First-principles data

- orthorhombic ordered MgS$_{0.2}$Se$_{0.8}$ (Immm): r²SCANh+SOC computed band-gap energy 2.97 eV
- monoclinic CaN$_{2}$Cl$_{2}$ (C2/m), +0.8% biaxial strain parallel to (001): DD-r²SCANH computed band-gap energy 10.07 eV
- triclinic AuLiSrGeS$_{2}$Se$_{2}$ (P1): HSE06 computed band-gap energy 1.81 eV
- tetragonal ordered Ta$_{1.5}$Nb$_{0.5}$Re (P4/mmm): LDA computed band-gap energy 0.00 eV